First-principles data

- bare Cu(111), tricarbonyl(trimethylenemethane)ruthenium adsorbed on a full inhibitor layer of 1,2,4-triazole (bound by triazole → C2H2N3* + ½ H2; 5.4 per nm²), 1.48 nm² cell: r²SCAN+rVV10 nearest-neighbour distance from the molecule's H to inhibitor N 2.65 Å, height of the precursor Ru atom above the topmost heavy atom of the undisturbed layer 4.0 Å, net Bader charge on the adsorbed molecule 0.01 e